DFT results

ordered W$_{0.5}$Mo$_{0.5}$N [P3m1] by DFT (PBEsol) => density of states N(E) averaged over approximately E$_F$ ± 0.4 eV 0.369 states/eV per atom
GeSb$_2$Se$_4$ [R$\bar{3}$m], V$_\text{Se}$[0] defect (next to 3 Ge and 3 Se), periodic cell with 28 atoms by BLYP => density of states N(E) averaged over approximately E$_F$ ± 0.4 eV 0.353 states/eV per atom
stannite-type copper iron tin selenide, C$_\text{i}$[0] defect, periodic cell with 32 atoms by DFT (PBEsol) => density of states N(E) averaged over approximately E$_F$ ± 0.4 eV 0.434 states/eV per atom, spin polarization near E$_F$ 0.31 %, largest atomic spin magnetic moment 2.927 μB
TiNbB$_2$ [Amm2], Mg$_\text{Ti}$ defect, substituted fraction x = 1/7 by r2SCAN+D3(BJ) => density of states N(E) averaged over approximately E$_F$ ± 0.4 eV 0.365 states/eV per atom